Calculated properties

At the ωB97X level, a neutral F vacancy (site 1 of 2) in post-perovskite NaZnF3 [Cmcm] (30-atom cell) shows a theoretical energy separation between the highest filled and lowest empty states of 5.144 eV and a largest on-site spin moment of 0.124 Bohr magnetons.
At the r²SCAN level, the (001) surface of TiO2 [Pnma] (18.1 Å film) shows a theoretical electronic band gap of 3.04 eV. When bulk TiO2 (phase not stated) is measured, the band gap is 3.0 eV (bulk).
At the r2SCAN+SOC level, Nb substituting for Mo (site 2 of 4) in Ta2Mo3 [P4/mmm] (8.33% Nb) shows an electronic density of states near the Fermi level (within about 0.4 eV) of 0.672 states/eV per atom.
According to PET-OMat-S (machine-learned potential), a neutral vacancy on the Ag sublattice (VAg) (10-fold site) in orthorhombic Ag6ZnSn2 [Immm, No. 71] (27-atom supercell, referenced to the pure elements) has a defect formation energy of 0.55 eV.
According to r2SCAN+D3(BJ), an I-for-Te substitution (ITe) (site 1 of 3) in orthorhombic Ag2SnTe3 [Fdd2, No. 43] (1/12 substitution) has a ΔE_sub of 0.17 eV.
At the r2SCAN+SOC level, YIrGe [Pnma] shows a V/N of 18.7 Å³ per atom.
According to r2SCAN+D3(BJ), the (10-10) hexagonal TiPdIn surface [P63/mmc, No. 194] (t_film = 12.0 Å) has a surface energy of 2.09 J/m².
According to WC, orthorhombic zirconium(IV) selenide [Pca21, No. 29] has an electron effective mass of 1.27 m_e.
At the r2SCAN+SOC level, a Cd-for-In substitution (CdIn) (site 1 of 3) in cubic Au4In7Bi [P-43m, No. 215] (1/14 substitution) (remark: doubtful: it includes the strain energy of another functional's geometry) shows a ΔE_sub of 0.01 eV.
According to HSE06+D3(BJ), a Br-for-S substitution (BrS) (next to 1 Zn) in rhombohedral Zn2In2S5 [R3m, No. 160] (1/20 substitution) has a theoretical maximum gap around the Fermi energy of 0.884 eV and a theoretical energy separation between the highest filled and lowest empty states of 0.000 eV. Experiment gives undoped Zn2In2S5 (IIIa, R3m) a band gap of 2.65 eV (77 K, direct, E perpendicular to c, reflection).
At the PET-OMAD-S (machine-learned potential) level, a neutral vacancy on the Pd sublattice (VPd) (site 1 of 4) in tetragonal LaY2Pd9 [P4/mmm, No. 123] (24-atom supercell, referenced to the pure elements) shows a defect formation energy of 0.70 eV.
According to HSE06, tetragonal Ta3NbMo2 [P4/mmm, No. 123] has a theoretical electronic band gap of 0.00 eV.